Calculated properties

| Formula | System | Theory | Remark | Surface energy [J/m2] |
|---|---|---|---|---|
| cubic InN(110) surface | film thickness 5.3 Å | PBE+D3(BJ) | doubtful: it includes the strain energy of another functional's geometry | 1.63 |